{"formula": "Ru substitution for Al at the Al-terminated θ-CuAl2(001) ∥ Ta-terminated WC-type TaN(0001) CSL interface", "case": "substituting for Al 3.6 Å from the interface plane, one solute atom per 1.08 nm², matched at 3:15 surface cells, rotated by 15°, TaN strained by 0.1% and -3.7%", "xc": "DFT (r2SCAN)", "remark": "not checked against measurements; an idealized interface, with no sites tried inside the TaN", "ΔE_seg from a substitutional site in bulk CuAl2 (negative = attractive) [eV]": -0.97}